* H-terminated Si0.5Ge0.5(100)-(2×1) (one H per dimer atom) after addition of 0.8 HF per nm², recoil ejection of F from the surface, one trajectory with 8.212 eV imparted along the outward normal to F lying 0.76 Å below the uppermost atom and held to the surface by 1 F-Si bond, 1.22 nm² surface cell at 0 K: r2SCAN molecular dynamics normal kinetic energy of the F atom at 6 fs 7.34 eV, normal kinetic energy of the F atom at 12.54 fs 5.69 eV, normal kinetic energy of the F atom at 18.66 fs 4.34 eV, normal kinetic energy of the F atom at 27.06 fs 2.96 eV, normal kinetic energy of the F atom at 37.56 fs 1.88 eV, normal kinetic energy of the F atom at 49.56 fs 1.32 eV